DFT results

At the LAK on r2SCAN geometries level, an In atom (bonded to 5 O at 2.08 to 2.16 Å) in amorphous In2O3 (defect-free, quenched sample 7) (remark: such values missed their lab check, which had only other elements; a learned potential made the glass) shows a C_Q (e²qQ/h) of ¹¹⁵In of 166 MHz.
At the HSE06 level, Ge on Al's site next to Mg on Al's site in alpha-Al2O3 in R-3c (charge +1, spin 1/2, about C1 symmetry, nucleus: Al with 6 O at 1.79 to 2.22 Å, 2.22 Å from the atom with the most spin) (remark: HSE06, which gave the structure, may spread the hole too far) shows an e²qQ/h of ²⁷Al of 4.99 MHz, a nuclear quadrupole coupling asymmetry η of 0.62, a N↑ − N↓ in the atom's Voronoi cell of -0.001 electrons, a s-orbital spin population in the atom's PAW sphere of -0.002 electrons, a PAW-sphere p spin population of the atom of -0.002 electrons and a d-projected spin magnetization within the atom's PAW sphere of 0.001 electrons.
At the r2SCAN on HSE06 geometries level, the (Si_B–V_N) defect complex in h-boron nitride (at the measured lattice, charge +1, spin 1/2, about C2 symmetry, nucleus: B with 2 N at 1.41 to 1.42 Å, with the most spin, mean of 2 alike) (remark: in a test radical the isotropic part was over 25% off the all-electron value) shows an a_iso(¹¹B) of 196 MHz and a ¹¹B anisotropic hyperfine constant b (A∥ = a + 2b) of 19.3 MHz.
At the ωB97M-V/SMD//B3LYP-D4 with no outer waters level, the aqueous species Ga(C3H4N2)3(H2O)3³⁺ (octahedral, singlet, ligand bound by 3 ring N, protonated at ring N ×3; ligand, in any protonation state: imidazole) shows an E_HOMO of -9.600 eV, an ε_LUMO (orbital may be diffuse) of 0.389 eV, a continuum solvation free energy ΔG_solv of -1513.8 kJ/mol and a dipole moment in the center-of-mass frame of 11.06 D.
At the transition-state theory on RPBE//r2SCAN+rVV10 level, the etch step (*Si)2(*SiH)SiF + HF(g) + H2O(g) → (*Si)2SiF2 + *SiH2 + H2O(g) (HF breaking the Si-Si dimer bond, with H2O as the proton's relay) on Si(100)-(2×1), with one H on each dimer atom (1.18 nm² cell) (remark: r2SCAN+rVV10 missed its lab check on barriers) shows a base-10 logarithm of the forward rate constant in s⁻¹ at 25 °C, with the adsorbed state as the initial state of -11.5.
At the HSE06 level, the (Fe_Ga–Zr_Ga) defect complex in beta-gallium(III) oxide in C2/m (in its lowest form at each charge) (remark: the supercell may bias an open shell's anisotropy; not checked against measurements) shows a ΔE_f (q = 0) at a hydrostatic volume change ΔV/V_0 = -1.5% of 220 meV, a ΔE_f (q = 0) at a hydrostatic volume change ΔV/V_0 = +1.5% of -216 meV, a formation energy at -2% (001) biaxial strain relative to the unstrained crystal, q = 0 of 347 meV, a formation energy at +2% (001) biaxial strain relative to the unstrained crystal, q = 0 of -386 meV, a formation energy change ΔE_form of the defect in charge state 0 (uniaxial stress ∥ [100], -1% strain) of 45 meV and a formation energy change ΔE_form of the defect in charge state 0 (uniaxial stress ∥ [100], +1% strain) of -44 meV.
At the ωB97M-V//ωB97X-D3(BJ) level, gaseous MoF5(NiPr2) (name: (diisopropylamido)pentafluoromolybdenum) shows a N(2p) character of the hole left by vertical ionisation of 47 %, a Mo(4d) character of the hole left by vertical ionisation of 17 %, a C(2p) character of the hole left by vertical ionisation of 16 %, a F(2p) character of the hole left by vertical ionisation of 15 % and a r_rms of the orbital vacated on vertical ionisation of 1.9 Å.
According to ωB97X-D3(BJ), the product complex (PC) for the ligand exchange BBr3(g) + Al(CH3)2Cl(g) → BBr2Cl(g) + Al(CH3)2Br(g) (singlet) has a molar entropy at 298 K and 1 bar referenced to the isolated reactants of -176.3 J/(mol K), a bond length d_Br–Al of the additional bond between the two reacting species of 2.47 Å, a Br-Al MBO (additional reactant–reactant bond) of 0.59 and a Hirshfeld group charge Q of the atoms originating from the first reactant of 0.01 e.
According to r2SCAN-D4/SMD//B3LYP-D4 with 12 explicit outer waters, the aqueous half-reaction [Co(C10H12N2O8)]⁻ + H2O + e⁻ ⇌ [Co(C10H12N2O8)(H2O)]²⁻ (ligand, in any protonation state: ethylenediaminetetraacetate) (remark: the method's mean absolute error on like measurements is 0.30 V) has a standard redox potential (vs. SHE) of -0.13 V.
According to LAK on r2SCAN geometries, an In atom (bonded to 6 O at 2.05 to 2.37 Å) in amorphous mixed oxide of indium, gallium and zinc in the atomic proportions 2:1:3 (defect-free, quenched sample 6) (remark: such values missed their lab check, which had only other elements; a learned potential made the glass) has a C_Q (e²qQ/h) of ¹¹⁵In of 254 MHz.
According to PBEsol on r2SCAN geometries, dissolved In in TaC in Fm-3m (rich limits set by the pure elements or spontaneous vacancies, ignoring other compounds) (remark: not checked against measurements) has an activation energy for interstitial diffusion at equilibrium under Ta-rich conditions, referenced to the most stable site of 11.87 eV and an activation energy for interstitial diffusion at equilibrium under C-rich conditions, referenced to the most stable site of 12.30 eV.
According to RPBE//rev-vdW-DF2, CH3CH2CH3 adsorbed on Pt(111) (remark: the same calculation in rev-vdW-DF2 missed its lab check) has an E_ad (negative = bound) of 0.27 eV and an E_f (vs. CH4(g), H2(g)) of 1.88 eV.
At the RPBE level, bulk diffusion of Sn in fcc Rh (remark: the same calculation in r2SCAN missed its lab check) shows a migration energy of the substitutional tin–rhodium vacancy complex of 1.77 eV.
At the PBEsol level, an ordered alloy with Si on 1 of 16 Cu sites in copper in Fm-3m (neutral Cu15Si cell of symmetry Im-3m, in tension along [110], other stresses relaxed) shows a σ_true at 8.1% tensile strain of 5.08 GPa, a σ_true at 8.8% tensile strain of 4.92 GPa and a σ_true at 10% tensile strain of 4.42 GPa.
At the HSE06 level, the (Mg_Hf–Sr_Hf) defect complex in ordered Hf0.5Zr0.5O2 in Pc (polar orthorhombic phase, Hf and Zr in alternate (001) planes, charge -1, spin 1/2, about C1 symmetry, nucleus: Hf with 7 O at 2.05 to 2.27 Å, 4.56 Å from the atom with the most spin) (remark: this charge is never the stable one; the isotropic part lacks core polarization) shows a Hf-177 isotropic HFCC of 0.64 MHz and a ¹⁷⁷Hf anisotropic hyperfine parameter b (A∥ = a + 2b) of 0.20 MHz.
According to rev-vdW-DF2, an ordered monolayer of the amine C6H7N (R-NH2 → RNH2*, R = phenyl) on clean tantalum (110) surface (3.72 molecules per nm², 2 per cell) (remark: not checked against measurements) has a φ (uncoated substrate) of 5.02 eV.